DFT results

SnTiCl6 (R3), (10-11) slab by r²SCAN+rVV10 → specific surface energy 0.19 J m⁻²
Sc3O2S2 (R-3m) by r2SCAN meta-GGA → total magnetic moment per atom 0.00 μ_B/atom
SiP (P-3m1) by r²SCAN+rVV10 → total magnetic moment per atom 0.00 μ_B/atom
ordered ZnSnSb1.5As0.5 (C2) by HSE06 hybrid DFT → calculated energy gap 0.46 eV
Al2MgSiAs4 (P-42m) by r2SCAN meta-GGA → total magnetic moment per atom 0.00 μ_B/atom
NaCuO2 (Pnma), temperature: 300 by Boltzmann equation in r²SCAN+U → r2SCAN+U average phonon linewidth-to-frequency ratio at 300 K 2.0 %, κC/(κP + κC) at T = 300 K (r2SCAN+U phonon BTE) 5.19 %
Ga4SiO8 (C2/m) by DD-r²SCANH with spin-orbit coupling → calculated energy gap 6.15 eV
ZnSiO3 (R3c) by r2SCAN meta-GGA → εs 24.1
Sn3RhCo3Ge3Te6 (R-3), temperature: 300 by r2SCAN meta-GGA → phonon thermal conductivity along the c axis at 300 K from r2SCAN Boltzmann transport calculations 3.71 W/(m K)
MnCoRbO4 (P2_1/m), temperature: 300 by r²SCAN+U (remark: without scattering by spins) → r2SCAN+U Boltzmann-transport lattice thermal conductivity κl along the highest-κ direction at 300 K 31.64 W/(m K), average lattice thermal conductivity of the isotopically pure crystal at 300 K (BTE, r2SCAN+U) 21.14 W/(m K), r2SCAN+U phonon thermal conductivity in the a direction at 300 K from Boltzmann transport theory 28.31 W/(m K), b-axis κL at 300 K from the phonon BTE with r2SCAN+U 31.64 W/(m K), κph ∥ c (300 K, BTE, r2SCAN with Hubbard U) 4.58 W/(m K)
NbZr4N7 (C2/m) by HSE06 hybrid DFT → heat of formation -1.49 eV/atom
Be3Ru2Ge (P4/mmm) by GGA-PBEsol → rigidity modulus 74 GPa, Young's modulus 196 GPa